First-principles data

* O3(ads) → O2(ads) + O(ads) on Rh(211) at a CH2CHCH2 precoverage of 2.8 nm⁻², cell cross-section 1.07 nm^2: harmonic transition-state theory on r2SCAN+rVV10//rev-vdW-DF2 (remark: the same calculation in rev-vdW-DF2 missed its lab check on clean surfaces' barriers; an adsorbed state may be short-lived; it may split as it lands; the layer rearranges into a higher form than its reference, and a lower one may exist; no saddle, as the path falls straight to the products; the slab's lower magnetic state isn't used) 200 °C forward rate constant, log10(k/s⁻¹) 13.0, 300 °C forward rate constant, log10(k/s⁻¹) 13.1, 400 °C forward rate constant, log10(k/s⁻¹) 13.1
* polar Pca2₁ Hf0.5Zr0.5O2 containing Zn on 3.12% of cation sites together with compensating O-site vacancies on 1.56% of O sites, polar-phase (111) in-plane lattice, ε∥ = +2%, this phase in its lowest-energy epitaxial orientation, single quasirandom Zr16Hf15ZnO63 supercell: DFT (PBEsol) (remark: not checked against measurements) computed VBM–CBM gap (counting any defect levels) 3.54 eV
* trisilylamine adsorbed on Ge(100)-(2×1), with one Cl on each dimer atom, molecular adsorbate, areal density 0.78 nm⁻²: ωB97M-V//r2SCAN+rVV10 (remark: not checked against measurements; at best metastable, as a reacted form is lower in r2SCAN+rVV10) adsorption energy E_ads (negative = exothermic) -0.45 eV
* amorphous Ga-Zn oxide (Ga:Zn = 2:1), O atom (bonded to 2 Ga and 1 Zn; 3.79 Å from the defect) at an O vacancy (charge 0; the missing O was bonded to 2 Ga and 1 Zn; nearest metals Ga at 1.4 Å, Zn at 1.7 Å, Ga at 1.8 Å, Zn at 3.3 Å and Ga at 3.5 Å): r2SCAN meta-GGA (remark: not checked against measurements; a learned potential made the glass; with the core hole its sign may differ) initial-state contribution to the O 1s binding energy shift from the average over O atoms in the defect-free film 0.10 eV, change in the atom's initial-state O 1s binding energy on introducing the defect -0.04 eV